Within DFT (PBE), a 2D form of NiO (on the lattice of CuO) is found to have a magnetization M of 0.57 μB per atom.
Within DFT (PBE), RuHfPb2O6 (space group #12) is found to have a magnetization M of 0.20 μB per atom.
Within DFT (PBE), KTiOTe (space group Pmm2) (+2% biaxial strain in the (010) plane) is found to have a magnetization M of 0.27 μB per atom.
Fe3Mn (space group #123) was studied in WC, where its magnetization M equals 1.77 μB per atom.